Simulation summary

clean Si(001)-(2×1) surface, neutral Sn atom on Si's site, A = 2.36 nm² per surface cell; RPBE//r²SCAN+rVV10 (remark: r2SCAN+rVV10 missed its lab check); segregation energy from the ninth to the top atomic layer, negative if favourable -1.10 eV; segregation energy from the ninth to the second atomic layer, negative if favourable -0.34 eV; ΔE(9→3) between dimer rows, negative when favorable -0.34 eV; segregation energy to the 3rd atomic layer from the 9th, under a dimer row (negative = energetically favored) -0.15 eV; E_seg(9→4), inter-row site, negative = favourable -0.25 eV; segregation energy from the ninth to the fourth atomic layer (under a dimer row), negative if favourable 0.09 eV
gas-phase ligand exchange Ir(C2H4)2Cp + AlCl3 → Ir(C2H4)2Cl + AlCpCl2; PW6B95-D3(BJ)//ωB97X-D3(BJ) (remark: not checked against measurements); enthalpy of reaction at 298 K 154.9 kJ/mol